Computed values

When the (11$\bar{2}$0) surface of ordered Hg$_{0.4}$Zn$_{0.6}$Te in R3m (6.6 Å thick) is calculated with hybrid DFT (HSE06), the electron affinity χ is 3.61 eV.
We ran EV93 on an atomically thin sheet of TiP$_{2}$S$_{6}$ in R3 (1 ML) and found that its electron affinity χ is 4.60 eV.
When the (100) surface of CaYSe$_{2}$F in P4/nmm (5.9 Å thick) is calculated with BEEF-vdW (remark: doubtful: the cell's symmetry or starting geometry may have kept it from a lower structure), the electron affinity χ is 4.84 eV.
We ran TASK on the (110) surface of CuBO$_{2}$ in I$\bar{4}$2d (15.2 Å thick) and found that its electron affinity χ is 2.46 eV.
We ran DFT (r2SCAN) on the (10-10) surface of Ba2SrS3 in P-3m1 (11.4 Å film) and found that its electron affinity χ is 2.11 eV.
When the (100) surface of YCuSTe in P2$_{1}$/c (12.4 Å thick) is calculated with MS1, the electron affinity χ is 3.43 eV.
We ran hybrid DFT (HSE06) on the (110) surface of MgAgP in F$\bar{4}$3m (10.7 Å thick) and found that its electron affinity χ is 3.78 eV.
We ran HISS+SOC on the (11$\bar{2}$0) surface of SrBeSbH in P3m1 (12.6 Å thick) and found that its electron affinity χ is 2.83 eV.
We ran DFT (r2SCAN) on the (010) surface of YCuO$_{3}$ in Pbcm (12.1 Å thick) and found that its electron affinity χ is 4.84 eV.
We ran DFT (r2SCAN) on the (001) surface of SnS in P2$_{1}$2$_{1}$2$_{1}$ (19.4 Å thick) and found that its electron affinity χ is 3.68 eV. As measured, SnS (Pnma) has an electron affinity of 3.65 eV (single crystal, 300 K, XPS and IPES).
When the (100) surface of ordered AlP$_{0.4}$As$_{0.6}$ in C2 (13.3 Å thick) is calculated with DFT (PBEsol), the electron affinity χ is 4.39 eV.
When the (100) surface of Rb$_{2}$NiH$_{4}$ in I4/mmm (11.7 Å thick) is calculated with hybrid DFT (HSE06), the electron affinity χ is 1.55 eV.
When the (001) surface of LiScSi2O6 in C2/c (10.1 Å film) is calculated with r2SCAN+D3(BJ), the electron affinity χ is 2.83 eV.
We ran DFT (PBEsol) on the (100) surface of CdC4N2H4Cl2 in C2/m (17.3 Å film) and found that its electron affinity χ is 4.09 eV.
When the (100) surface of Cs$_{2}$RhF$_{4}$Cl$_{2}$ in I4/mmm (10.4 Å thick) is calculated with r2SCAN+D3(BJ)-ATM, the electron affinity χ is 6.34 eV.
When the (010) surface of SrBiO2Br in P21/m (10.6 Å film) is calculated with hybrid DFT (HSE06), the electron affinity χ is 1.72 eV.